| formula | symmetry | functional | result |
|---|---|---|---|
| SrCuCrAs2 | I-4m2 | GGA-PBEsol | elastic constant C13 50.31 GPa; elastic constant C33 71.97 GPa; elastic constant C44 28.65 GPa; largest spin moment on one atom 2.738 μB; Poisson's ratio (Hill average) 0.307; longitudinal speed of sound in a polycrystal 4.102 km/s |
| hexagonal SnZnS₂ | P6₃mc | rVV10 | elastic constant C13 20.34 GPa; elastic constant C33 63.92 GPa; elastic constant C44 10.12 GPa; Poisson's ratio (Hill average) 0.324 |
| MgY2CrB | P4/mmm | HSE | elastic constant C13 26.02 GPa; elastic constant C33 135.7 GPa; elastic constant C44 31.06 GPa; largest spin moment on one atom 3.215 μB; Poisson's ratio (Hill average) 0.262; longitudinal speed of sound in a polycrystal 5.366 km/s |
| hexagonal Sc₂Co₃In | P6₃/mmc | GGA-PBEsol | elastic constant C13 95.12 GPa; elastic constant C33 154.2 GPa; elastic constant C44 21.42 GPa; highest zone-centre vibration of the computed cell 304.4 cm⁻¹; largest spin moment on one atom 0.835 μB; Poisson's ratio (Hill average) 0.370 |